monoclinic ZrO2 [P21/c], Ru on Zr's site, charge -3, spin 1/2, about C1 symmetry, nucleus: Ru with 4 O at 1.98 to 2.13 Å and 2 Zr at 2.68 to 2.79 Å, part of the defect and with the most spin
functional: HSE06 hybrid DFT
remark: not checked against measurements; this charge is never the stable one
CQ(¹⁰¹Ru): 128 MHz
electric field gradient asymmetry parameter: 0.50

rutile tin dioxide, ruthenium substituting for tin (RuSn), charge +1, spin 3/2, about D2h symmetry, nucleus: Ru with 6 O at 1.95 to 1.98 Å, part of the defect and with the most spin
functional: PBEsol on HSE06 geometries
remark: not checked against measurements
CQ(¹⁰¹Ru): 43.1 MHz